Task: estimate the DFT-PBEsol result for Y3V2N6 (No. 139).
Answer: atomic volume 11.9 Å³ per atom

Q: What does DFT-r2SCAN give for LaCo5P3 (Cmcm)?
A: The atomic volume is 13.1 Å³ per atom.

Q: What does DFT-r2SCAN give for ordered Ga0.5Al0.5P (No. 160)?
A: The atomic volume is 20.4 Å³ per atom.

Task: estimate the DFT-HSE06 result for Sr2TaO3N (Immm).
Answer: atomic volume 14.6 Å³ per atom

Task: estimate the DFT-r2SCAN result for ThIrSb (Pnma).
Answer: atomic volume 22.9 Å³ per atom

Q: What does DFT-r2SCAN give for CuZn5 (No. 65)?
A: The atomic volume is 13.5 Å³ per atom.

Task: estimate the HSE06+D3 result for GaTe4(NH2) (No. 1).
Answer: atomic volume 22.1 Å³ per atom

Task: estimate the DFT-r2SCAN result for SrRhTl6 (No. 123).
Answer: atomic volume 28.8 Å³ per atom